DFT results

Ga₆Pt₇Y₄ in Im-3m
functional: r2SCAN
formation energy: -0.83 eV/atom

Sr12GeAs3N4 in Pm
functional: r2SCAN
formation energy: -0.98 eV/atom

KAcTe2 in R-3m
functional: r2SCAN+rVV10
formation energy: -1.76 eV/atom

BeSiAs2 in Pmc21
functional: r2SCAN
formation energy: -0.28 eV/atom

Ti4N5 in C2/m
functional: r2SCAN
formation energy: -1.75 eV/atom

V₂Ac₂LaN₆ in P4/nmm
functional: r2SCAN
formation energy: -1.46 eV/atom

Zr₄Ag₇O₁₂ in P31m
functional: r2SCAN
formation energy: -1.95 eV/atom

PbBiO2(IO3) in Aem2
functional: r2SCAN+rVV10
formation energy: -0.92 eV/atom